Within r²SCAN+rVV10//rev-vdW-DF2, the reaction Ir(MeCp)(chd)* + O* → Ir(chd)* + cyclo[C(CH3)(O)CHCHCHCH]* on Ir(211) (chd: 1,3-cyclohexadiene) (remark: the same calculation in rev-vdW-DF2 missed its lab check; the saddle is only one stage's, and another may be higher; a much lower path may exist; DFT didn't follow the whole path) is found to have an activation barrier from the separately adsorbed reactants of 4.20 eV.
Within PBEsol (partly with r²SCAN force constants) + T-matrix and Boltzmann transport, a silicon-for-boron substitution in zincblende boron phosphide (charge +1, defect conc. 1E20 cm-3, w/o free-carrier scattering) (remark: the same calculation in r2SCAN missed its lab check on dopants that give free carriers) is found to have a mean phonon-defect scattering rate from the mass change alone (1.5 THz) of 0.012 ns⁻¹, a mean phonon-defect scattering rate from the mass change alone (2 THz) of 0.040 ns⁻¹, a mean phonon-defect scattering rate from the mass change alone (3 THz) of 0.23 ns⁻¹, a mean phonon-defect scattering rate from the mass change alone (4 THz) of 0.92 ns⁻¹, a mean phonon-defect scattering rate from the mass change alone (6 THz) of 12 ns⁻¹ and a mean phonon-defect scattering rate from the mass change alone (8 THz) of 26 ns⁻¹.
Within ωB97M-V//ωB97X-D3(BJ), gaseous Ru(EtCp) (name: (ethylcyclopentadienyl)ruthenium) is found to have a ground-state spin multiplicity of 2.
Within r²SCAN ΔSCF on r²SCAN+rVV10 geometries, a surface O atom (bonded to Hf, and to Hf of the adsorbate; accepting an H bond from O; level with the adsorbate-free surface's top heavy atom) beside the adsorbed product of the step O-H* + Hf(OiPr)4 → O-Hf(OiPr)3* + iPrOH on hydroxylated monoclinic HfO2(-111), with 2.3 terminal OH and 2.3 bridging OH per nm² (coverage 0.76 per nm²) (remark: its lab check passed, but had no case like this; the product may have lower forms) is found to have a core-level O 1s binding energy (from the vacuum level of the adsorbate-free surface, calibrated to one measured line) of 534.95 eV, a core-level O 1s binding-energy shift (relative to the substrate's own line) of -0.25 eV, an initial-state part of the O 1s shift (relative to the substrate's own line) of -0.32 eV and a final-state (screening) part of the O 1s shift (relative to the substrate's own line) of 0.07 eV.
An O atom (bonded to 1 In, 2 Ga and 1 Zn; to 1 In, 1 Ga and 1 Zn without the defect; 3.83 Å from the defect) at interstitial H (charge -1; as a hydroxyl; nearest metals Ga at 2.4 Å, Zn at 2.7 Å, In at 2.7 Å, Ga at 2.9 Å and Ga at 3.0 Å) in amorphous InGaZnO4 was studied in DFT-r2SCAN (remark: such values missed their lab check; a learned potential made the glass; metals trap two of the electrons, and in HSE06 such forms are almost never as stable as charge +1; includes a lasting rearrangement of the glass; the sign means little, as η is near 1), where its quadrupole coupling C_Q of ¹⁷O equals 1.64 MHz and its field-gradient asymmetry η equals 0.92.
The etch step (*N)2SiF2 + MeOH(g) → (*N)SiF2(OCH3) + *NH (MeOH breaking the Si-N back bond; once the site has reacted with 1 HF; the site also has a dative bond to *NH2) on β-Si$_{3}$N$_{4}$(0001) surface with 6.0 NH$_{2}$ groups and 6.0 NH groups per nm² (1.50 nm² surface cell) was studied in RPBE//r²SCAN+rVV10 (remark: not checked against measurements; other bonds change too), where its reaction energy (from the separated reactants to the product) equals -0.75 eV and its reaction energy (from the separated reactants to the product, at the best site found) equals -0.75 eV.
the aqueous equilibrium [Fe(H2O)6]³⁺ + C4H5NO4²⁻ ⇌ [Fe(C4H5NO4)(H2O)3]⁺ + 3 H2O (ligand, in any protonation state: iminodiacetate) was studied in ωB97M-V/C-PCM//B3LYP-D4 with no outer waters (remark: the same calculation in ωB97M-V/SMD missed its lab check), where its log10 of the binding constant at 25 °C equals 50.2.
Within r²SCAN+rVV10, the reaction BuSH → C4H9S* + H* (by C-H scission; BuSH = butanethiol) on bare Pt(111) surface (1.07 nm² supercell) (remark: its electronic state is in doubt) is found to have a Bader charge of the reacting Pt atom at the transition state of 0.03 e, a Bader charge of the reacting C atom at the transition state of -0.08 e and a Bader charge of the reacting H atom at the transition state of 0.08 e.
Within one-shot HSE06 on r²SCAN+rVV10 orbitals and geometries, a vacuum-separated ZrO$_{2}$ (101) slab containing 8 cation planes and constructed from the non-centrosymmetric orthorhombic structure (space group Pca2_1) (polar axis [001], coverage of 1 H$_{2}$O per 37 Å² on each face, with 1 H⁺ per 37 Å² shifted from the positive face to the negative face) (remark: not checked against measurements) is found to have a surface energy (mean of both faces, relative to the crystal and free H2O at 0 K) of 0.83 J/m2, an energy relative to the bulk monoclinic (P21/c) phase and free H2O at 0 K of 302.6 meV per cation, an energy of the crystal that it was cut from relative to the bulk monoclinic (P21/c) phase of 62.4 meV per cation and an energy change from the bare film (per cell, taking up H2O, negative if favorable) of -4.396 eV.
A vacancy on the hafnium sublattice paired with a phosphorus-for-silicon substitution in zircon-type hafnium silicate (charge -1, C1 symmetry, local vibrational mode: the 2nd highest of 2 found about its light atoms, in a phonon gap) was studied in DFT-r2SCAN (remark: its lab check passed, but had no case like this; further local modes may be missing; may lie within the host's longitudinal optical band), where its harmonic wavenumber equals 716 cm-1 and its harmonic wavenumber (¹⁸O in place of ¹⁶O at the defect's O) equals 702 cm-1.
Within rev-vdW-DF2 on r²SCAN+rVV10 geometries, the reaction Al-O + HCl → Al-Cl + H-O of one molecule with one Al-O bond in a-Al$_{2}$O$_{3}$ (lowest-lying among such bonds considered) (remark: the same calculation in r2SCAN+rVV10 missed its lab check on reaction energies; a learned potential made the glass; the search is unsure in glasses with a metal; the attacked bond doesn't fully break) is found to have a reaction energy (from the free gas and the empty glass, negative if favourable) of -0.31 eV.
Within r²SCAN+rVV10 + transition-state theory with a kT/h prefactor, an unsaturated bond on a Si atom bonded to three O atoms, close to the interface of SiO$_{2}$ on Si$_{0.75}$Ge$_{0.25}$(001) strained to match Si (3.6 Å into the amorphous SiO2 from interface 2, total charge 0, reaction: Si• + HCl → Si-Cl + H) (remark: one path at one site in one model; the released atom ends up bonded, not free; an end point may not be fully relaxed; more than one step, with one saddle converged; not checked against measurements) is found to have a log10 of the zero-point-corrected reverse rate per second (at 125 °C) of -8.7 and a log10 of the zero-point-corrected reverse rate per second (at 400 °C) of 0.4.
the Σ27 (552)[1-10] symmetric tilt grain boundary in fcc Al was studied in RPBE (remark: the same calculation in r2SCAN missed its lab check), where its grain boundary energy equals 0.482 J/m².
Within PBE0-D3(BJ)//ωB97X-D3(BJ), the gas-phase dissociative electron attachment e⁻ + ZnCl2(PMe3) → ZnCl(PMe3) + Cl⁻ (remark: not checked against measurements) is found to have a thermochemical threshold energy at 0 K of 1.11 eV.
The reaction SiH3* → SiH* + H2(g) (elimination from an adsorbed fragment; the group's H leaves with one of its own H atoms) at the two atoms of one dimer (Si-SiH3 and Si-H) on otherwise H-terminated Si(001)-(2×1) (2.36 nm² surface cell) was studied in transition-state theory on r²SCAN+rVV10 (remark: not checked against measurements), where its log10 of the rate constant of crossing the barrier in s⁻¹ (400 °C) equals -2.7, its log10 of the rate constant of crossing the barrier in s⁻¹ (600 °C) equals 0.9, its log10 of the rate constant of crossing the barrier in s⁻¹ (800 °C) equals 3.3 and its log10 of the rate constant of crossing the barrier in s⁻¹ (1000 °C) equals 4.9.
the reaction Ta(NH2)F* → TaF* + NH2* on N-terminated ε-TaN(10-11) was studied in harmonic transition-state theory on r²SCAN+rVV10//rev-vdW-DF2 (remark: the same calculation in rev-vdW-DF2 missed its lab check on barriers), where its log10 of the forward rate constant in s⁻¹ (200 °C) equals 5.6, its log10 of the forward rate constant in s⁻¹ (300 °C) equals 6.9, its log10 of the forward rate constant in s⁻¹ (400 °C) equals 7.8 and its log10 of the backward rate constant in s⁻¹ (300 °C, per site at unit coverages) equals 6.4.
1/2[1$\bar{1}$0](111) slip in CoSi$_{2}$ (cobalt disilicide) (space group Fm$\bar{3}$m) (interplanar spacing 1.53 Å at the slip plane) was studied in DFT-r2SCAN, where its slip vector length equals 3.759 Å.
Within optB88-vdW//rev-vdW-DF2, CH2CC adsorbed on Al/Co-terminated CoAl(110) (remark: the same calculation in rev-vdW-DF2 missed its lab check) is found to have a formation energy (against CH4(g) and H2(g)) of 3.65 eV.
Within harmonic free energies on rev-vdW-DF2, a layer of H adatoms on tetragonal MoSi$_{2}$(110) with Mo/Si termination (surface cell area 1.25 nm²) (remark: not checked against measurements; rough, and ignores reactions) is found to have an equilibrium coverage (200 °C, under 10 Pa of H2) of 0.0 per nm², an equilibrium coverage (300 °C, under 10 Pa of H2) of 0.0 per nm² and an equilibrium coverage (400 °C, under 10 Pa of H2) of 0.0 per nm².
a rutile TiO$_{2}$ supercell (8 formula units) containing 1 oxygen vacancy and 2 Y substituting for Ti (lowest arrangement found, (110) film clamped to the lattice of SnO2, space group Imm2) was studied in DFT-PBEsol (remark: not checked against measurements; for one orientation of the dopants), where its lowest zone-center optical phonon (23-atom cell, no LO-TO splitting) equals 56 cm-1 and its highest zone-center optical phonon (23-atom cell, no LO-TO splitting) equals 798 cm-1.
the gas-phase reaction GeCl(NH2)3 → GeCl(NH2)2 + NH2 was studied in a collision-limit estimate on ωB97M-V//PBE0-D3(BJ) (remark: not checked against measurements), where its log10 of an upper bound on the high-pressure rate constant in s⁻¹ (200 °C) equals -20.9, its log10 of an upper bound on the high-pressure rate constant in s⁻¹ (300 °C) equals -13.9 and its log10 of an upper bound on the high-pressure rate constant in s⁻¹ (400 °C) equals -9.0.
the gas-phase reaction ReCp(CO)2(PEt3) → ReCp(CO)(PEt3) + CO was studied in a collision-limit estimate on CCSD(T)//PBE0-D3(BJ) (remark: not checked against measurements), where its log10 of an upper bound on the high-pressure rate constant in s⁻¹ (200 °C) equals -12.9, its log10 of an upper bound on the high-pressure rate constant in s⁻¹ (300 °C) equals -7.4 and its log10 of an upper bound on the high-pressure rate constant in s⁻¹ (400 °C) equals -3.6.
gaseous [Y(SiH3)3]2 was studied in PBE0-D3(BJ), where its shortest Y-Si distance (centre to ligand) equals 2.891 Å, its longest Y-Si distance (centre to ligand) equals 2.986 Å, its intrinsic atomic orbital charge on the central Y equals 0.86 e, its Bader charge on the central Y equals 1.78 e and its distance between the two central atoms equals 3.176 Å.
The reaction O-H* + MoO2Cl2 → O-MoOCl2(OH)* on amorphous MoO$_{3}$ with 4.1 OH/nm² (model of the native oxide on Mo) (1.46 nm² periodic slab, gas held at 10 Pa) was studied in transition-state theory on ωB97M-V//r²SCAN+rVV10 (remark: r2SCAN+rVV10 missed its lab check on sticking probabilities; an approximate top, which may be no true saddle; one patch of a glass that a learned potential made; with estimated vibrations), where its log10 of the rate constant of the reaction from the adsorbed state in s⁻¹ (250 °C) equals 6.3.
Within DFT-HSE06, an interstitial titanium atom in cubic boron nitride (remark: a lower state may be missing; less sure for a partly filled d or f shell; a charge may not be stable; the host's gap may be too narrow; this method missed its lab check) is found to have a transition level above valence band (+2/+1) of 2.96 eV and a transition level below conduction band (+2/+1) of 2.83 eV.
a free-standing (001) film of 6 cation layers cut from anatase (I41/amd) TiO2 (2×2 cell, with 1 × (O replaced by 2 Cl) on each face per 57 Å² cell) was studied in r²SCAN+rVV10 (remark: not checked against measurements; the k-mesh can miss a band edge), where its electron affinity (from the bulk band edge, mean of both faces) equals 6.00 eV.
The ligand transfer O* + SOCl2 → O-SOCl* + Cl*, which hands Cl to a top Si atom (originally bonded to 4 O) on amorphous SiO$_{2}$ bearing 1.4 free OH groups per nm² (1.45 nm² surface cell) was studied in r²SCAN+rVV10 (remark: one patch of a glass that a learned potential made; the site is in a strained three-membered ring; the surface is metastable, as it has a lower form), where its length of the new Cl-Si bond in the product equals 2.05 Å and its length of the new S-O bond in the product equals 1.62 Å.
Within DFT (LDA), Sr-substituted polar orthorhombic ZrO$_{2}$ with Sr on 3.12% of cation sites and 1.56% of the O sites vacant to compensate it ((111) growth plane, +1% biaxial strain, disorder represented by a single quasi-random Zr$_{31}$SrO$_{63}$ supercell) (remark: not checked against measurements) is found to have a mean static permittivity (at fixed strain) of 25.7, a static permittivity normal to the film (at fixed strain) of 25.6, a mean optical permittivity of 5.42, a static permittivity along the long axis a (at fixed strain) of 22.0, a static permittivity along b (at fixed strain) of 27.3 and a static permittivity along the polar axis c (at fixed strain) of 27.9.
The reaction HCOOH → CHO2* + H* (by C-H scission) on bare Mo(110) (1.12 nm² cell, gas at 10 Pa) was studied in transition-state theory on rev-vdW-DF2//r²SCAN+rVV10 (remark: this method missed its lab check on sticking probabilities), where its Arrhenius activation energy of the reaction from the adsorbed state (250 °C) equals 0.31 eV, its log10 of the rate constant of the reaction from the adsorbed state in s⁻¹ (250 °C) equals 10.6, its log10 of the reverse rate constant in s⁻¹ (250 °C) equals 4.9 and its log10 of the reaction probability per collision (250 °C) equals 0.0.
Within DFT-HSE06, a single N-for-O substitution in an amorphous oxide with cation composition In:Ga:Zn = 4:2:3 (O site originally coordinated by Ga (1.85 Å) and two In (2.09, 2.14 Å), E$_{F}$ at the CBM, referenced to ½N$_{2}$ and ½O$_{2}$) (remark: a learned potential made the glass; not checked against measurements, and a related check on crystals missed; one site in one model; includes a lasting rearrangement of the glass) is found to have a formation energy (charge -1) of 4.24 eV.
Within DFT-PBEsol, RuAl (CsCl prototype), Σ3 (112)[1$\bar{1}$0] symmetric tilt grain boundary, Ti on Al site (Γ = 1/0.87 atoms/nm²) (remark: not checked against measurements) is found to have a segregation energy from a substitutional site in bulk RuAl (negative if bound) (most stable site) of -0.13 eV.
Within transition-state theory on r²SCAN+rVV10, bis(ethylcyclopentadienyl)ruthenium adsorbed on a full inhibitor layer of butanal (bound by butanal → C4H7O* + ½ H2; 3.8 per nm²) on bare Ru(0001) surface (1.57 nm² periodic slab, gas held at 10 Pa) (remark: not checked against measurements; with estimated vibrations) is found to have a log10 of the equilibrium fractional coverage by the intact molecule, ignoring reactions (250 °C) of -7.3.